Q: What does DFT-PBEsol give for a K₂CdSnS₄(1 0 0) slab (space group #5) (7.1 Å film)?
A: The VBM depth below vacuum is 5.67 eV.

Q: What does DFT (LDA) give for neutral H in an interstitial position in ordered CdS₀.₅Se₀.₅ (space group #160) (48-atom cell)?
A: The calculated largest gap near EF is 0.328 eV and the calculated HOMO-LUMO energy gap ΔEHL is 0.000 eV.

Task: estimate the DFT-HSE06 result for MoPt2Si3 (space group Pmc21).
Answer: DOS within ~0.4 eV of EF 0.154 states/eV per atom

Experiment gives PtSi (Pnma) a work function of 4.97 eV.
Q: What does DFT-r2SCAN give for an orthorhombic PtSi(0 0 1) slab (space group #62) (11.8 Å film)?
A: The WF is 4.84 eV.

Q: What does DFT-HSE06 give for Cs2LiSb (space group Cmcm)?
A: The calculated E_gap is 1.49 eV.

Q: What does vdW-DF give for the (110) surface of CaLaInGa (space group F-43m) (8.0 Å film)?
A: The DOS within ~0.2 eV of EF is 0.756 states/eV per atom.

Q: What does r2SCAN+rVV10 give for a Ge dopant on a Sn site in RhSn₂ (space group #140) (1 in 16)?
A: The DOS within ~0.4 eV of EF is 0.348 states/eV per atom.

Q: What does MS-PBEl give for a neutral Sn-site vacancy in ZrPdNiSn (space group #216) (32-atom cell)?
A: The DOS within ~0.4 eV of EF is 0.501 states/eV per atom.